Simulation summary

Formula & Symmetry & System & Functional & Formation energy from the elements [eV per atom] \\
\hline
NaZn(CO$_{3}$)(OH) & No. 7 & - & r2SCAN & -1.61 \\
PtSiS & No. 198 & - & r2SCAN & -0.79 \\
ZrPtAu & No. 107 & - & r²SCAN+rVV10 & -0.96 \\
AcPt2Pb2 & P4/nmm & - & r2SCAN & -0.69 \\
NaAuSn & No. 62 & - & r2SCAN & -0.39 \\
BiHfF$_{7}$ & No. 102 & - & r2SCAN & -3.39 \\
Chevrel-phase TlMo$_{6}$S$_{8}$ & - & - & r2SCAN & -0.77 \\
Ba4Ge4H & Pmmn & - & r²SCAN+rVV10 & -0.72 \\
AsTe$_{3}$ & No. 12 & spin polarization neglected & r²SCAN+rVV10 & 0.03 \\
thiospinel CuRh$_{2}$S$_{4}$ & - & - & r2SCAN & -0.58 \\
LuInO$_{3}$ & No. 148 & - & PBEsol & -2.58 \\
Ni$_{2}$GaGe$_{2}$Sb & No. 166 & - & r2SCAN & -0.16 \\